Computed values

formula, symmetry, system, theory, remark, result
C6H3I2NSe3, P-1, -1.5% uniaxial strain along [010], HSE06+D3, -, calculated smallest direct gap 0.990 eV; strain energy E_s 0.164 meV per atom; uniaxial stress (tension positive) -0.122 GPa
CsBrCl6, "C2/m, no. 12", -, RS-DDH, -, calculated smallest direct gap 3.847 eV
PtZrSe3Te, "Pm, no. 6", uniaxial strain ∥ [001]: +0.75%, DFT-HSE06, doubtful, calculated smallest direct gap 0.351 eV
HfNF, "R-3m, no. 166", -, DFT-HSE06, -, calculated smallest direct gap 3.634 eV; hole effective mass (harmonic mean over directions) 1.316 m_e; G_Hill 65.54 GPa; isotropic Young's modulus in the Voigt–Reuss–Hill (VRH) scheme 176.3 GPa; C11 330.6 GPa; C12 162.4 GPa
Sn2Te3, P1, -, DFT-HSE06, -, calculated smallest direct gap 1.041 eV
C5H10N10O2, "P-1, no. 2", -, HSE06+D3, -, calculated smallest direct gap 4.726 eV; hole effective mass (harmonic mean over directions) 4.182 m_e
La2AlLuO6, "Pm, no. 6", -, DFT-HSE06, -, calculated smallest direct gap 5.024 eV
tricarbon dioxide (C3O2), "Cmce, no. 64", -, HSE06+D3(BJ), -, calculated smallest direct gap 4.835 eV
pyrochlore Sc2Si2O7, Fd-3m, +4.5% shear strain between [001] and [110], HSE03, -, calculated smallest direct gap 5.392 eV
MgHg3S4, "P-43m, no. 215", -, BLYP, -, calculated smallest direct gap 0.223 eV
RbLiTeBr4Cl2, C2, -, DFT-PBEsol, -, calculated smallest direct gap 2.679 eV
Ge6TeSe3S2, "P1, no. 1", -, DFT-HSE06, -, calculated smallest direct gap 0.414 eV